| compound | symmetry | system | functional | remark | electron affinity [eV] | lab value |
|---|---|---|---|---|---|---|
| Th2S2SeH2 | - | sheet | optB86b-vdW | - | 4.6 | - |
| RbScO2 | I-42d | (110) surface, 6.3 Å film | HISS | - | 1.2 | - |
| Cd$_{5}$SSe$_{2}$Te$_{2}$(010) surface | Cm, No. 8 | 6.6 Å film | HISS | - | 3.6 | - |
| ZnPSeS$_{2}$ | - | neutral antisite Se on the S sublattice (Se$_{S}$) in a sheet, 30-atom cell | r2SCAN | - | 3.7 | - |
| ScTaO4 | P2/m | sheet, 1 layer | r²SCAN+D3(BJ) | - | 4.3 | - |
| RbSrSb | P4/nmm | (100) surface, 11.2 Å film | HSEsol | - | 2.0 | - |
| BeCd3S4 | I-42m | (100) surface, 5.6 Å film | LDA | - | 5.4 | - |
| clinopyroxene MnGeO$_{3}$(001) surface | - | 7.7 Å film | r2SCAN | not the ground state | 4.5 | - |
| InGaN2 | - | (100) film, about 8 Å thick ({11-20} on the underlying hexagonal axes), with Al for the outermost In | HISS | - | 3.8 | - |
| SrCuS$_{2}$(001) surface | Cmcm, No. 63 | 9.0 Å film | HSE06 | - | 3.9 | - |
| Si$_{2}$Se | - | neutral antisite Se on the Si sublattice (Se$_{Si}$) (next to 2 Se and 2 Si) in a sheet, 24-atom cell | BLYP | doubtful | 4.4 | - |
| Cs$_{2}$SiH$_{6}$(110) surface | Fm$\bar{3}$m, No. 225 | 11.8 Å film | r2SCAN | - | 1.6 | - |
| LuSeO3F | P21/m | (010) surface, 10.3 Å film | r²SCAN+D4 | - | 2.7 | - |
| α-V$_{2}$O$_{5}$(100) surface | - | 3.5 Å film | PBEsol | - | 5.2 | V2O5 (Pmmn): electron affinity = 6.46 eV |
| Ga$_{2}$Ti$_{2}$O$_{7}$(010) surface | P2$_{1}$/c, No. 14 | 9.8 Å film | WC | - | 4.5 | - |
| Li2TiN2 | P-3m1 | (11-20) surface, 4.6 Å film | HSE06 | - | 2.3 | - |